Simulation summary

Within r2SCAN+rVV10, the reaction Ga-O + H2O → Ga-OH + H-O of one molecule with one Ga-O bond in a-InGaZnO4 (at one 2.13 Å bond picked for a low transition state, with the attacked Ga bonded to 5 O, and the leaving O to 2 Zn, 1 In and 1 Ga at angles of 93°, 121° and 129° to the bond) (remark: a learned potential made the glass; other bonds change too; the molecule falls apart with no barrier) is found to have a zero-point contribution to the energy of reaction (referenced to the isolated molecule and pristine glass) of 0.11 eV.

Within r2SCAN+rVV10, the band of the symmetric Ru-N stretch of NH bonded to N and two Ru (mixed with the skeletal bend at NH bonded to N and two Ru; skeletal bend at Ru bonded to N and 9 Ru; one mode per cell) at the reacting site after the step N2H4 → NHNH2* + H* (N2H4 dissociates at a bond to H) on Ru(0001) (clean) (1.0 nm² surface cell) (remark: not checked against measurements; the product may have lower forms) is found to have an out-of-plane IR intensity per cell of 0.5 km/mol.

zinc blende AlN co-doped with 4.17% Be and 4.17% Ge on the cation sites (stress-free, Al44Be2Ge2N48 SQS supercell, one configuration) was studied in r2SCAN+rVV10, where its volume per cation site equals 20.64 Å3.

Within ωB97M-V//r2SCAN+rVV10, the reaction O-H* + SiH3(NiPr2) → O-SiH3* + HNiPr2 (first ligand exchange) on hydroxylated m-ZrO2(-111) (2.3 terminal OH, 2.3 bridging OH and 2.3 H2O per nm²) (1.33 nm² supercell) (remark: not checked against measurements; other bonds change too) is found to have a binding energy before reaction (negative if bound) of -1.02 eV, an energy of the separated products relative to the separated reactants of -0.35 eV, a reaction energy ΔE, separated reactants → adsorbed products (before desorption) of -1.35 eV and an E_des of the gaseous product of 0.99 eV.

Within r2SCAN on HSE06 geometries, a H–B defect pair (H_i–B_Si) in hafnon (HfSiO4) (charge -1, spin 1/2, about C1 symmetry, nucleus: B with 3 O at 1.44 to 1.48 Å, part of the defect and with the most spin) (remark: this charge is never the stable one; in a test radical the isotropic part was over 25% off the all-electron value) is found to have a ¹¹B Fermi contact term A_iso of 246 MHz and a b(¹¹B) (A∥ = a + 2b) of 29.4 MHz.

A substitutional Si impurity at the Al site (Si_Al) in θ-Al2O3 (charge 0, spin 1/2, on the Al site with 4 O at a mean 1.77 Å, about C1 symmetry, nucleus: Al with 6 O at 1.82 to 2.01 Å, 3.28 Å from the atom with the most spin) was studied in HSE (remark: this charge is never the stable one; the isotropic part lacks core polarization), where its ²⁷Al isotropic hyperfine coupling constant equals 83.2 MHz and its axial part b of the aluminum-27 hyperfine interaction (A∥ = A_iso + 2b) equals 3.73 MHz.

Within optB88-vdW//rev-vdW-DF2, SiH4 adsorbed on Si-terminated tetragonal WSi2(112) precovered with 7.2 Si per nm² (1.24 nm² cell) (remark: the same calculation in rev-vdW-DF2 missed its lab check on clean surfaces) is found to have a surface binding energy of the adsorbate, E_b (negative if bound) of -0.34 eV and a ΔE_ads relative to the clean surface (positive = weaker adsorption) of -0.07 eV.

Within HSE, a vacancy–S defect pair (v_Ga–S_As) in GaAs (charge 0, spin 1, about Cs symmetry, nucleus: As with 4 Ga at 2.45 to 2.48 Å, 4.09 Å from the atom with the most spin, mean of 2 alike) (remark: the ground state is unsure) is found to have a ⁷⁵As nuclear quadrupole coupling constant of 16.0 MHz, an asymmetry of the EFG tensor of 0.43, a ∫(ρ↑ − ρ↓) dV over the atom's Voronoi cell of 0.044 electrons, a site-projected net spin of s character (PAW sphere) of 0.001 electrons and an atomic p spin population ρ_p (PAW sphere) of 0.026 electrons.

A H–C defect pair (H_i–C_O) in ordered Hf0.5Zr0.5O2 [No. 7] (at an O site coordinated by 2 Hf and 2 Zr (mean distance 2.19 Å), magnetic moment 1 μB in charge state 0 and 0 μB in charge state -1, metastable configuration in charge state 0) was studied in HSE (remark: one charge is never the lowest (negative U)), where its generalized coordinate change ΔQ, charge states 0/-1 equals 2.72 amu^½ Å and its largest atomic displacement between the 0 and -1 charge states equals 0.21 Å.

Within r²SCAN, P at an interstitial site (P_i) in ZrSi2 [No. 63] (P_Si plus the kicked-out Si atom, p_P2 = 1 bar, competing compounds not considered) (remark: not checked against measurements) is found to have a log10 of the phosphorus solubility (atoms per host atom) at 100 °C of -32.1, a log10 of the phosphorus solubility (atoms per host atom) at 400 °C of -19.8 and a log10 of the phosphorus solubility (atoms per host atom) at 800 °C of -14.0.

Within HSE, a Li–B defect pair (Li_i–B_Si) in α-quartz SiO2 [No. 154] (charge -1, spin 1/2, about C1 symmetry, nucleus: O with 2 Si at 1.59 to 1.66 Å, 1.66 Å from the atom with the most spin) (remark: this charge is never the stable one) is found to have an isotropic ¹⁷O HFCC of -25.1 MHz, an anisotropic ¹⁷O hyperfine coupling constant b (A∥ = a + 2b) of -3.21 MHz, a nuclear quadrupole coupling constant of ¹⁷O of -5.49 MHz, an asymmetry of the EFG tensor of 0.37, a ∫(ρ↑ − ρ↓) dV over the atom's Voronoi cell of 0.025 electrons and a site-projected net spin of s character (PAW sphere) of 0.003 electrons.

Within r²SCAN, a N–Ti defect pair (N_i–Ti_Hf) in baddeleyite-type HfO2 (N↑ − N↓ equivalent to 0 μB at q = +1 and 1 μB at q = 0, higher-lying local minimum at q = 0) (remark: one charge is never the lowest (negative U); such energies were too low in their lab check) is found to have a vertical emission energy for radiative electron capture at charge state +1 of 0.64 eV and a vertical excitation energy from the defect level to the CBM, initial charge state 0 of 2.33 eV.

a single Rh adatom on Re(0001) was studied in transition-state theory on r2SCAN+rVV10 (remark: this method missed its lab check on barriers), where its Γ_hop per path in the easiest direction at 25 °C equals 1100 s⁻¹, its Γ_hop per path in the easiest direction at 100 °C equals 88000 s⁻¹, its Γ_hop per path in the easiest direction at 250 °C equals 1.3e+07 s⁻¹ and its Γ_hop per path in the easiest direction at 400 °C equals 2.2e+08 s⁻¹.

Within BEEF-vdW + harmonic transition-state theory on rescaled rev-vdW-DF2 geometries and vibrations, near-surface outward diffusion of atomic B in the Si-terminated PtSi(011) slab (a, b, c labelled so that b < a < c, 1.3 B atoms per square nanometre, from the lowest-energy site no deeper than 2.37 Å to the lowest-energy site on the surface) (remark: not checked against measurements; a host atom moved far off its site; a lower route may have been missed; the saddle leads to a state with a displaced host atom) is found to have a log10 of the rate coefficient in 1/s at 200 °C of 5.6, a log10 of the rate coefficient in 1/s at 300 °C of 7.0 and a log10 of the rate coefficient in 1/s at 400 °C of 7.9.

Within TASK on r2SCAN geometries, InSb (F-43m) with Ge replacing 6.25% of the In atoms (9.0×10²⁰ cm⁻³) (neutral dopant repeated periodically, cell clamped at the dopant-free r2SCAN+rVV10 lattice, SO coupling ignored) (remark: the same calculation in HSE06 missed its lab check; the sampled k-points may miss some valleys) is found to have an absorption-edge blueshift for the pristine host with as many added electrons and a uniform compensating background of 1.194 eV, a m*_opt (undoped host + jellium, same electron concentration) of 0.213 m_0 and an unscreened plasma energy ħω_p of the undoped host at the same electron density in jellium of 2.41 eV.

Within HSE, a P–Fe defect pair (P_N–Fe_Ga) in GaN (charge 0, spin 5/2, about C3v symmetry, nucleus: P with 3 Ga at 2.22 Å and 1 Fe at 2.25 Å, part of the defect, 2.25 Å from the atom with the most spin) (remark: the isotropic part lacks core polarization) is found to have a smallest-magnitude principal value of the ³¹P hyperfine tensor of 53.3 MHz, an intermediate-magnitude principal value of the ³¹P hyperfine tensor of 53.3 MHz and a largest-magnitude principal value of the ³¹P hyperfine tensor of 87.7 MHz.

Within LAK on r2SCAN geometries, an O atom (bonded to 2 In and 1 Zn; 1.87 Å from the defect) at interstitial H (charge -1; as a hydroxyl; nearest metals Zn at 2.3 Å, Zn at 2.6 Å, In at 2.7 Å, In at 2.9 Å and In at 2.9 Å) in amorphous In-Ga-Zn oxide (In:Ga:Zn = 5:1:6) (remark: such values missed their lab check; a learned potential made the glass; it may ionize in a larger cell; metals trap two of the electrons, and in HSE06 such forms are almost never as stable as charge +1; includes a lasting rearrangement of the glass) is found to have a C_Q (e²qQ/h) of ¹⁷O of 3.79 MHz.

perovskite-type BaZrO3 co-doped on the Zr sublattice with 1 In and 1 Nb per 8 formula units (most stable configuration found, fully relaxed, P-1 symmetry, pseudocubic a ≤ b ≤ c) was studied in PBEsol on r2SCAN+rVV10 geometries (remark: not checked against measurements; its symmetry isn't settled), where its average BEC of Ba along a equals 2.75 e, its mean barium dynamical effective charge along the b axis equals 2.76 e, its mean Z*_cc(Ba) equals 2.78 e, its average BEC of Zr along a equals 6.09 e, its mean zirconium dynamical effective charge along the b axis equals 6.10 e and its mean Z*_cc(Zr) equals 6.09 e.

Within r2SCAN+rVV10 on rev-vdW-DF2 geometries, an ordered monolayer of the phosphonic acid C4H11O3P (R-PO(OH)2 → RPO3H* + ½ H2, R = butyl) on bare RuAl(110) (3.99 molecules per nm², 1 per cell) (remark: this kind of calculation missed its lab check; r2SCAN+rVV10's magnetism here may be an artefact; such changes were mostly too negative) is found to have a work function shift ΔΦ on coating of -1.07 eV.

Within r²SCAN, defect complex of N_O and H near the interface of amorphous HfO2 on amorphous In2O3 (2.3 Å into the a-In2O3 from interface 1) (remark: one site in one model; shallow levels aren't counted; the passivant doesn't stay bonded at the defect; includes a wider rearrangement of the stack; a more oxidized form may be more stable; its depth differs with its charge) is found to have a stable charge state q at E_F = E_V (amorphous In2O3) of 6 e and an equilibrium charge state at E_F = E_C in a-In2O3 of 0.00 e.

Interstitial Cr in Ta4N3 [I4/mmm] (vacancy-ordered rock-salt structure) was studied in RPBE on r2SCAN geometries (remark: not checked against measurements), where its heat of solution of Cr from bulk chromium equals 5.77 eV.

Within r²SCAN, O-deficient site (V_O) with 2 H added, close to the a-SiO2/a-InGaZnO4 interface (2.2 Å into the a-InGaZnO4 from interface 2) (remark: one site in one model; the defect moves or rebonds away from this site; an unsure charge correction; a lower structure may be missing; the passivant doesn't stay bonded at the defect; includes a wider rearrangement of the stack; not checked against measurements) is found to have a binding energy of 2 H relative to free atoms (positive = bound), in charge state +2 before and after of 5.42 eV.

Within HSE, a Mg–C defect pair (Mg_Si–C_N) in beta-Si3N4 (charge 0, spin 1/2, on the N site with 3 Si at a mean 1.73 Å, about C1 symmetry, nucleus: Si with 3 N at 1.71 to 1.73 Å and 1 C at 1.91 Å, 1.91 Å from the atom with the most spin, the higher in isotropic coupling's size of 2 such) (remark: the isotropic part lacks core polarization) is found to have an isotropic ²⁹Si hyperfine parameter A_iso of 30.3 MHz and a ²⁹Si anisotropic hyperfine parameter b (with A∥ = a + 2b) of -1.95 MHz.

The band of the O-H stretch of weakly hydrogen-bonded OH bonded to Al (the lower in wavenumber of 2 such; 6 modes per cell) on (0001) surface of AlN with three quarters of the outermost aluminum atoms bonded to OH and the remainder to H2O (1.0 nm² surface cell) was studied in GGA-PBEsol (remark: the slab has an unscreened polarization field), where its intensity-weighted band center in the harmonic approximation equals 3557 1/cm.